- FeAl (Pm-3m), in tension along [111], other stresses relaxed: RPBE true tensile stress at 15% strain 24.9 GPa
- cubic niobium(III) nitride (Fm-3m), [100] tensile test under a steady hydrostatic tensile preload of 2 GPa, otherwise free to deform, stress and strain zeroed after preloading: GGA-PBEsol (remark: in r2SCAN the structure is unstable, or nearly so, even before it's strained) true tensile stress at 15% strain 29.6 GPa
- cubic zirconium(III) nitride (Fm-3m), uniaxial tension along [111] superimposed on a constant hydrostatic pressure of 4 GPa, other stress components relaxed, stress and strain relative to the hydrostatic state: r²SCAN true tensile stress at 15% strain 49.3 GPa, true tensile stress at 17.5% strain 56.9 GPa, true tensile stress at 20% strain 63.9 GPa
- tetragonal zirconium(IV) oxide (P4₂/nmc), tetragonal polymorph, stretched along [110] under uniaxial stress: RPBE (remark: past the first instability in r2SCAN) true tensile stress at 35% strain 72.0 GPa, true tensile stress at 37.5% strain 73.4 GPa, true tensile stress at 40% strain 74.3 GPa, true tensile stress at 41.2% strain 73.5 GPa, true tensile stress at 41.9% strain 73.9 GPa